First-principles data

γ-gallium(II) selenide, 2D sheet, 3-layer slab by LDA => electron affinity (EA) 4.46 eV [measured: GaSe (phase not stated): electron affinity 3.35 eV]
chalcopyrite zinc silicon diarsenide, neutral V_Si, -1% biaxial epitaxial strain on (001) (ordered-phase indexing), 32-atom simulation cell, elemental phases as reference by PET-OMat-S+D3(BJ) (machine-learned potential) => defect formation energy 2.89 eV
KCsBr2 (11-20) [R-3m], film thickness 7.4 Å by HSE06@PBE => electron affinity (EA) 1.49 eV
1T-platinum(IV) selenide [P-3m1], 2D sheet, 2-layer slab by LDA (remark: doubtful: the gap is so narrow that the bands may be crossed or inverted) => computed VBM–CBM gap 0.14 eV [measured: PtSe2 (1T, P-3m1): band gap 1.79 eV (monolayer, scanning tunneling spectroscopy)]
Mo2WTa (010) [Cmm2], film thickness 9.1 Å by GGA-PBE => average nearest-neighbor distance 2.717 angstrom, film thickness measured between the outermost atomic centers 6.965 angstrom, minimum interatomic distance 2.686 angstrom
VZrS4 [P-6m2], ε_biaxial = +1%, strain plane (0001) by HSE => max. atomic spin moment ms 1.166 μ_B
In4Ga4Sb7As [Pm] by GGA-PBE => formation enthalpy -0.12 eV/atom
Al4Ga3P7 [R3m], neutral Cu_i, 42-atom cell, μi = μi(pure element) by GGA-PBEsol => defect formation energy 1.72 eV
Pb3SnO4 [I4mm] by r²SCAN => computed VBM–CBM gap 1.14 eV
MnCa3O4 (010) [C2/m], film thickness 5.0 Å by GGA-PBEsol => average nearest-neighbor distance 2.095 angstrom, film thickness measured between the outermost atomic centers 3.324 angstrom, minimum interatomic distance 1.902 angstrom
NbTaAl2O8 [Pnc2], neutral V_Ta, supercell of 48 atoms by r²SCAN => net μ_spin per cell 5 μ_B, max. atomic spin moment ms 1.078 μ_B
InGaAlSb3 [P3m1], (11-20) surface, 6.6 Å film by GGA-PBEsol => E_surf 0.54 J/m2
NbWSe2Te2 [P3m1], neutral Nb_Te (next to 3 Nb), 24-atom cell, μi = μi(pure element) by PBE+D3(BJ) => defect formation energy 2.32 eV
GeSn7 [P-43m] by GGA-PBE => lattice parameter a 6.532 angstrom
ZnMgO2 [R-3m] by MACE-MPA-0 (machine-learned potential) => formation enthalpy -2.13 eV/atom
Sr8H8Br7Cl [C2/m], dopant pair: middle by LDA (remark: doubtful: it includes the strain energy of another functional's geometry) => pair interaction energy E_int (negative values indicate attraction) -0.016 eV